Calculated properties

Compound  Space group  System  Method  Remark  Result
hydroxylated monoclinic HfO2 (-111) facet with 2.3 terminal OH and 2.3 μ-OH groups per nm²  -  surface O atom (bonded to H and Hf, and to Cr of the adsorbate; accepting an H bond from O; 0.1 Å above the adsorbate-free surface's top heavy atom) beside the adsorbed product of the step Cr(CO)6 → Cr(CO)5* + CO, coverage = 0.76/nm2  PBEsol ΔSCF on r2SCAN+rVV10 geometries  its lab check passed, but had no case like this; the product may have lower forms  O 1s core ionization energy (relative to the vacuum level of the surface with no adsorbate, calibrated using one experimental peak) 536.55 eV; O 1s core-level shift with respect to the substrate line 1.20 eV
zircon-type hafnium orthosilicate  -  H in an interstitial position neighboring an Y atom occupying a Hf lattice site (H_i–Y_Hf), charge +1, spin 1/2, about C1 symmetry, nucleus: Y with 8 O at 2.14 to 2.63 Å and 1 H at 2.62 Å, part of the defect, 2.63 Å from the atom with the most spin  HSE06  the isotropic part lacks core polarization  isotropic part of the ⁸⁹Y hyperfine tensor 3.74 MHz; axial component b of the ⁸⁹Y hyperfine tensor (where A∥ = a + 2b) -1.00 MHz
a single Zn adatom on bare TaC(100)  -  unreacted with the surface  r2SCAN+rVV10  this method missed its lab check  −E_ads, relative to the free atom (positive for stable adsorption) 0.70 eV
(111)-oriented aluminum with 3.6 × 10¹⁴ oxygen atoms/cm² added to its bare surface  -  recoil ejection of O from the surface, 9.299 eV primary knock-on atom O in the topmost position, 3 O–Al bonds to the slab, directed along the normal toward vacuum, 0.83 nm² cell, 0 K, one simulation  r2SCAN molecular dynamics  -  O rise (t = 5.19 fs) 0.54 Å; O rise (t = 11.05 fs) 1.07 Å; O rise (t = 17.09 fs) 1.51 Å; O rise (t = 26.59 fs) 2.03 Å; O rise (t = 38.77 fs) 2.56 Å; O rise (t = 51.27 fs) 3.00 Å
TS1 structure for attack of HF on Ga(OH)2(H2O)-AsH2 (a molecular model of GaAs) leading to Ga–As cleavage in water  -  2 further explicit waters, etchant at 1 mol/L, a path on which the metal first binds the new group; at this point: Ga-F forms, Ga-O breaks and 2 H transfers  ωB97M-V/SMD//B3LYP-D4  -  Wiberg index of the scissile Ga–As bond to the leaving group 0.96; intrinsic atomic orbital (IAO) charge on the Ga center 1.04 e; leaving-arsenic IAO charge -0.12 e; forming-bond Ga–F Wiberg index 0.20
thermal Rh ALD on Rh(211) (Rh(hfac)(CO)2/purge/O2/purge/H2/purge)  -  doses: 10 Pa for 2 s then 100 Pa for 10 s then 100 Pa for 10 s, with 5 s purges, hfac: hexafluoroacetylacetonate  a mean-field microkinetic model on RPBE//rev-vdW-DF2 (worse than guessing on published processes)  this model missed its lab check; every site acts as a step edge in the model; the precursor already loosens a ligand as it lands; the model has no sink for the precursor's carbon, so any that stays limits growth; saturation is unsure, as dense layers rebuild the surface; no growth of Rh; that may be false, as this functional puts deposition too far uphill; not yet steady  net Rh atom uptake per ALD cycle at 100 °C 0.016 atoms/nm²
S-on-O substitution near the interface between an amorphous HfO2 overlayer and a MoS2 monolayer  -  site in the amorphous HfO2 film, 1.4 Å off interface 2, CN = 3 (Hf)  HSE06+D3(BJ)  one site in one model; one charge is only metastable; the glass itself may hold the carrier; includes a wider rearrangement of the stack; not converged with the cell's size; an unsure charge correction; its depth differs with its charge; this method missed its lab check; includes rebonding  ε_vert(+5 → +4) − E_VBM(monolayer MoS2) 1.24 eV; reorganisation energy released in charge state +4 after vertical charge transition from +5 1.34 eV; ΔQ = (Σ m_i ΔR_i²)^½ between charge states +5 and +4 21.6 amu^½ Å
dimolybdenum carbide  #60  F bound to the C vacancy  PBEsol on rescaled r2SCAN geometries  not checked against measurements  log₁₀(N_vac/N_host) for a trapped F fraction of 0.5 at T = 100 °C -10.5; log₁₀(N_vac/N_host) for a trapped F fraction of 0.5 at T = 400 °C -5.7; log₁₀(N_vac/N_host) for a trapped F fraction of 0.5 at T = 800 °C -3.5